Compound	System	Theory	Remark	Result
Mo((CH3)3CNH2)(NH) adsorbed on Mo/N-terminated β-Mo2N(001)	-	optB88-vdW//rev-vdW-DF2	the same calculation in rev-vdW-DF2 missed its lab check	E<sub>f</sub> (vs. Mo(s), CH<sub>4</sub>(g), NH<sub>3</sub>(g), H<sub>2</sub>(g)) 1.70 eV
CNH2 adsorbed on Al/Sc-terminated Al3Sc(111)	-	optB88-vdW//rev-vdW-DF2	the same calculation in rev-vdW-DF2 missed its lab check	formation energy relative to CH<sub>4</sub>(g), NH<sub>3</sub>(g) and H<sub>2</sub>(g) 1.49 eV
Cl_i in a-In-Ga-Zn-O (In:Ga:Zn = 1:3:6)	where at net charge -1 it sits as a chloride ion forming a 2.49 Å Cl–Ga bond plus 2.53 Å and 2.70 Å Cl–Zn bonds, electron chemical potential at the CBM, referred to (1/2)Cl<sub>2</sub>	HSE06 (relaxed in HSE06)	a learned potential made the glass; not checked against measurements; one site in one model	E<sub>form</sub>, charge state -1 -0.99 eV
CCHCHC(C)CHC/Ir(111)	-	optB88-vdW//rev-vdW-DF2	the same calculation in rev-vdW-DF2 missed its lab check	formation energy (reference species: CH<sub>4</sub>(g), H<sub>2</sub>(g)) 7.42 eV
Si-terminated C49-TiSi<sub>2</sub>(021) slab (cell edges a < c < b) with adsorbed CH<sub>3</sub>CC	-	rev-vdW-DF2	this method missed its lab check	formation energy (reference species: CH<sub>4</sub>(g), H<sub>2</sub>(g)) 3.03 eV
surface-bound Ru(CH<sub>3</sub>CH(CH<sub>2</sub>)CH<sub>3</sub>)Cl<sub>3</sub> on RuAl(100) with aluminum termination	-	optB88-vdW//rev-vdW-DF2	the same calculation in rev-vdW-DF2 missed its lab check	E<sub>f</sub> (vs. Ru(s), CH<sub>4</sub>(g), HCl(g), H<sub>2</sub>(g)) -2.05 eV
surface-bound WCl on silicon-terminated tetragonal WSi<sub>2</sub>(112)	-	optB88-vdW//rev-vdW-DF2	the same calculation in rev-vdW-DF2 missed its lab check	formation energy with W(s), HCl(g) and H<sub>2</sub>(g) as reference states -1.11 eV
NH<sub>2</sub>NH adsorbed on the N/Ti termination of TiN(100)	-	rev-vdW-DF2	this method missed its lab check	formation energy (reference species: NH<sub>3</sub>(g), H<sub>2</sub>(g)) 0.95 eV
a-HfO<sub>2</sub>/a-InGaZnO<sub>4</sub> interface with a nearby oxygen vacancy	z = 5.2 Å into a-InGaZnO<sub>4</sub> (z = 0 at interface 2), bonding neighbors: 1 Ga, 2 In, E<sub>F</sub> = 0 at the a-InGaZnO<sub>4</sub> VBM, O<sub>2</sub> molecules as chemical potential reference	HSE06 hybrid DFT	one site in one model; includes a wider rearrangement of the stack; not converged with the cell's size; a lower structure may be missing; not checked against measurements	E<sub>form</sub>(q = +2) -2.10 eV
CH<sub>3</sub>CH on the Si-terminated (10-12) surface of NbSi<sub>2</sub>	-	RPBE//rev-vdW-DF2	the same calculation in rev-vdW-DF2 missed its lab check	formation energy (reference species: CH<sub>4</sub>(g), H<sub>2</sub>(g)) 1.84 eV
c-[C(CH(CH<sub>3</sub>)<sub>2</sub>)CHCH<sub>2</sub>C(CH<sub>3</sub>)CHCH] adsorbed on Ru(10-15)	-	RPBE//rev-vdW-DF2	the same calculation in rev-vdW-DF2 missed its lab check	formation energy (reference species: CH<sub>4</sub>(g), H<sub>2</sub>(g)) 9.19 eV
F on O's site in amorphous In-Ga-Zn oxide (In:Ga:Zn = 3:2:1)	at an O site originally bonded to Ga at 1.89 Å, Zn at 1.94 Å, In at 2.18 Å, In at 2.49 Å, Fermi level at the conduction band minimum, against ½F2 and ½O2	HSE06 (relaxed in HSE06)	a learned potential made the glass; not checked against measurements; one site in one model	E<sub>form</sub>, charge state +1 -0.74 eV
Co(cyclo[CCHCHCHCH]) adsorbed on Co/Si-terminated CoSi2(110)	-	rev-vdW-DF2	this method missed its lab check	formation energy with Co(s), CH<sub>4</sub>(g) and H<sub>2</sub>(g) as reference states 4.61 eV
SiI adsorbed on Ni/Si-terminated NiSi(010) (axes b < a < c)	-	optB88-vdW//rev-vdW-DF2	the same calculation in rev-vdW-DF2 missed its lab check	formation energy relative to SiH<sub>4</sub>(g), HI(g) and H<sub>2</sub>(g) -1.83 eV
oxygen interstitial close to the amorphous SiO<sub>2</sub>/amorphous InGaZnO<sub>4</sub> interface	0.4 Å into the amorphous InGaZnO4 from interface 2, bonded to 1 O + 1 Si at charge +1, bonded to 1 Si + 1 Zn at charge -2, Fermi level at the VBM of amorphous InGaZnO4, against O2 molecules	HISS	one site in one model; the defect moves or rebonds away from this site; not converged with the cell's size; not checked against measurements	E<sub>form</sub>(q = -2) 5.62 eV
MoHO<sub>2</sub>Br/Mo(110)	-	optB88-vdW//rev-vdW-DF2	the same calculation in rev-vdW-DF2 missed its lab check; some starts fell apart, so it may be short-lived	E<sub>f</sub> (vs. Mo(s), HBr(g), H<sub>2</sub>O(g), H<sub>2</sub>(g)) -4.67 eV